Within r2SCAN+rVV10 + spin-orbit coupling, In on Si's site in free-standing monolayer MoSi2N4 (remark: a carrier spreads over the cell; such values missed their lab check) is found to have a transition level ε(0/-1) measured from the VBM of 0.40 eV, a transition level ε(0/-1) measured down from the CBM of 1.50 eV and a (0/-1) transition level referenced to vacuum of -5.07 eV.
Substitutional Al in Si was studied in r2SCAN with HSE06 band edges (remark: may be too deep; only probably shallow; this method missed its lab check), where its transition level ε(0/-1) measured from the VBM equals 0.14 eV and its transition level ε(0/-1) measured down from the CBM equals 1.00 eV. In the lab, Si (Fd-3m) shows a defect level above the valence band of 68.5 meV (single crystal, for Al, acceptor) and a defect level above the valence band of 67 meV (single crystal, for Al, shallow acceptor).
Within r2SCAN with HSE06 band edges, interstitial Si in alpha-Ga2O3 (R-3c) (remark: a lower state may be missing; an unsure finite-size correction; the host's gap may be too narrow) is found to have a transition level ε(+4/+2) measured from the VBM of 3.92 eV and a transition level ε(+4/+2) measured down from the CBM of 0.72 eV.
C at the In position in InP was studied in DD-RSH-CAM (remark: a charge may not be stable; this method missed its lab check), where its transition level ε(0/-1) measured from the VBM equals 1.37 eV and its transition level ε(0/-1) measured down from the CBM equals 0.08 eV. Experiment gives InP (F-43m) a defect level above the valence band of 41.3 meV (for C, acceptor).
Se at the O position in baddeleyite-type HfO2 (oxygen site having 3 hafnium neighbours, mean distance 2.08 Å, excess of spin-up over spin-down worth 0 μB at charge 0 and 1 μB at charge -1) was studied in HISS (remark: this method missed its lab check), where its transition level ε(0/-1) measured from the VBM equals 6.28 eV and its transition level ε(0/-1) measured down from the CBM equals 0.30 eV.
Interstitial H in 2H-WS2 was studied in hybrid DFT (HSE06) (remark: a charge may not be stable; not checked against measurements), where its transition level ε(+1/0) measured from the VBM equals 1.00 eV, its transition level ε(+1/0) measured down from the CBM equals 0.59 eV, its transition level ε(0/-1) measured from the VBM equals 1.19 eV and its transition level ε(0/-1) measured down from the CBM equals 0.40 eV.
Interstitial Cl in monoclinic WO3 (P2_1/c, monoclinic) was studied in r2SCAN with HSE06 band edges (remark: a lower state may be missing; the host's gap is unsure), where its transition level ε(+3/+1) measured from the VBM equals 1.46 eV, its transition level ε(+3/+1) measured down from the CBM equals 1.65 eV, its transition level ε(+1/-1) measured from the VBM equals 2.50 eV and its transition level ε(+1/-1) measured down from the CBM equals 0.61 eV.
Within DD-RSH-CAM, interstitial Ru in B-Ta2O5 (C2/c, monoclinic) (remark: a lower state may be missing; less sure for a partly filled d or f shell; a charge may not be stable; this method missed its lab check) is found to have a transition level ε(+2/+1) measured from the VBM of 4.89 eV, a transition level ε(+2/+1) measured down from the CBM of 0.76 eV, a transition level ε(+1/0) measured from the VBM of 4.91 eV and a transition level ε(+1/0) measured down from the CBM of 0.74 eV.
Within DD-PBE0 on r2SCAN geometries, one Ga interstitial in FSG (SiOF) with 7% F (most stable site in each amorphous cell, cell-averaged) (remark: not checked against measurements; the glass is a bond-switching model) is found to have a transition level ε(+3/+1) measured from the VBM of 2.77 eV and a transition level ε(+1/0) measured from the VBM of 7.81 eV.
A N–P defect pair (N_i–P_N) in GaN (lowest-energy configuration for each charge state) was studied in hybrid DFT (HSE06) (remark: not checked against measurements), where its transition level ε(+1/0) measured from the VBM equals 1.88 eV, its rate of change with pressure of ET − EV for the (+1/0) level equals 22 meV/GPa and its d[EC − ε(+1/0)]/dP equals 16 meV/GPa.
Within hybrid DFT (HSE06), P at the Se position in monoclinic As2Se3 (C2/m, monoclinic) (4i Wyckoff site, 3 As neighbours, mean distance 2.64 Å) (remark: this method missed its lab check) is found to have a transition level ε(+1/-1) measured from the VBM of 0.22 eV and a transition level ε(+1/-1) measured down from the CBM of 0.80 eV.
Sc_i in amorphous SiO2 (most stable site in each amorphous cell, cell-averaged) was studied in r2SCAN+rVV10 on r2SCAN geometries (remark: not checked against measurements; a learned potential made the glass), where its transition level ε(+3/+2) measured from the VBM equals 1.72 eV, its transition level ε(+2/+1) measured from the VBM equals 2.19 eV and its transition level ε(+1/0) measured from the VBM equals 4.48 eV.
Within r2SCAN+rVV10 with HSE06 band edges, interstitial Ti in 2H-MoS2 (P63/mmc) (remark: a lower state may be missing; less sure for a partly filled d or f shell) is found to have a transition level ε(+2/+1) measured from the VBM of 1.18 eV and a transition level ε(+2/+1) measured down from the CBM of 0.30 eV.
Interstitial Ru in monoclinic Al7GaN8 (Cm, monoclinic) (ordered phase of the alloy) was studied in G0W0 from r2SCAN + r2SCAN relaxation energies (remark: a lower state may be missing; less sure for a partly filled d or f shell; the host's gap may be too narrow; not converged with the cell's size; not checked against measurements), where its transition level ε(-1/-2) measured from the VBM equals 5.13 eV.
W-for-Se substitution in a suspended 2H Janus WSSe monolayer was studied in r2SCAN+rVV10 (remark: such values missed their lab check), where its transition level ε(0/-1) measured from the VBM equals 1.69 eV, its transition level ε(0/-1) measured down from the CBM equals 0.16 eV and its (0/-1) transition level referenced to vacuum equals -3.98 eV.
Interstitial Al in β-Si3N4 (P6_3/m, hexagonal) was studied in hybrid DFT (HSE06) (remark: a lower state may be missing; a charge may not be stable; an unsure finite-size correction; the carriers may be the host's own; the host's gap may be too narrow; this method missed its lab check), where its transition level ε(-4/-5) measured from the VBM equals 5.47 eV and its transition level ε(-4/-5) measured down from the CBM equals 0.30 eV.
Re at the Si position in α-quartz SiO2 (lowest-energy configuration for each charge state) was studied in DFT (r2SCAN) (remark: not checked against measurements), where its transition level ε(+2/+1) measured from the VBM equals 0.93 eV, its rate of change with pressure of ET − EV for the (+2/+1) level equals 38 meV/GPa and its d[EC − ε(+2/+1)]/dP equals 56 meV/GPa.
Ag at the Si position in 4H-SiC (at the 2b Wyckoff position with 4 C nearest neighbours, average distance 1.89 Å) was studied in DD-RSH-CAM (remark: less sure for a partly filled d or f shell), where its transition level ε(-2/-3) measured from the VBM equals 2.64 eV and its transition level ε(-2/-3) measured down from the CBM equals 0.70 eV.
Within hybrid DFT (HSE06), Zn at the Al position in AlN (lowest-energy configuration for each charge state) (remark: not checked against measurements) is found to have a transition level ε(0/-1) measured from the VBM of 0.90 eV, a rate of change with pressure of ET − EV for the (0/-1) level of 1 meV/GPa and a d[EC − ε(0/-1)]/dP of 43 meV/GPa. Measurements on AlN (wurtzite, P63mc) find a defect level above the valence band of 740 meV (film, for Zn, acceptor, photoluminescence).
NO substituting for Se in freestanding monolayer 2H-MoSe2 was studied in rev-vdW-DF2 (remark: the same atoms are lower as another defect; such values missed their lab check), where its transition level ε(+1/0) measured from the VBM equals -0.03 eV, its transition level ε(+1/0) measured down from the CBM equals 1.52 eV, its (+1/0) transition level referenced to vacuum equals -5.56 eV, its transition level ε(0/-1) measured from the VBM equals 0.76 eV, its transition level ε(0/-1) measured down from the CBM equals 0.73 eV and its (0/-1) transition level referenced to vacuum equals -4.77 eV.
Within hybrid DFT (HSE06), N on O's site in amorphous In-Ga-Zn oxide (In:Ga:Zn = 2:1:3) (at an O site originally bonded to Ga at 1.78 Å, Zn at 1.88 Å, Zn at 1.97 Å) (remark: a learned potential made the glass; not checked against measurements, and a related check on crystals missed; one site in one model) is found to have a transition level ε(+1/-1) measured from the VBM of 1.91 eV.
Within DD-RSH-CAM, C at the F position in rutile MgF2 (P4_2/mnm, tetragonal) (remark: the host's gap may be too wide) is found to have a transition level ε(+3/+2) measured from the VBM of 6.60 eV, a transition level ε(+3/+2) measured down from the CBM of 7.61 eV, a transition level ε(+2/0) measured from the VBM of 7.66 eV, a transition level ε(+2/0) measured down from the CBM of 6.55 eV, a transition level ε(0/-1) measured from the VBM of 10.65 eV and a transition level ε(0/-1) measured down from the CBM of 3.55 eV.
Within PBEsol on r2SCAN geometries, an extra Cu atom in borosilicate glass with four B to 15 Si (mean over cells' lowest sites) (remark: not checked against measurements; the glass is a bond-switching model; inside a band) is found to have a transition level ε(+2/+1) measured from the VBM of -0.36 eV.
Within r2SCAN with HSE06 band edges + a hydrogenic model with r2SCAN's band mass, Ge at the Zn position in tetragonal SnZn2O4 (P4_122, tetragonal) (lattice site of multiplicity 4 and Wyckoff letter a, bonded to 6 O, bond lengths averaging 2.13 Å) (remark: a lower state may be missing; the host's gap may be too narrow) is found to have a transition level ε(+2/+1) measured from the VBM of 3.16 eV, a transition level ε(+2/+1) measured down from the CBM of 0.11 eV, a transition level ε(+1/0) measured from the VBM of 3.24 eV and a transition level ε(+1/0) measured down from the CBM of 0.03 eV.